First-principles data

r²SCAN run on regular Si-Ge bond near the interface of SiO2 on Ge(001), 0.2 Å into the amorphous SiO2 from interface 2, total charge 0, reaction: Si-Ge + HF → Si-F + H-Ge (remark: one path at one site in one model; an end point may not be fully relaxed; not checked against measurements) finished: energy of the transition state with respect to the neutral site plus free HF = 1.08 eV, energy change from the isolated neutral site and gaseous HF to the final state = -0.68 eV
r2SCAN+rVV10 run on regular Si-O bond near the interface of HfO₂/SiO₂ on the Si(110) surface, 1.0 Å into the amorphous SiO2 from interface 1, the upper (110) face of Si against SiO2, total charge 0, reaction: among the atoms of Si-O + HF, a step that breaks O-H and F-H and forms O-H, Si-F, O-Hf and Si-F (remark: one path at one site in one model; a more direct path may be much lower; not checked against measurements) finished: energy of the transition state with respect to the neutral site plus free HF = 0.59 eV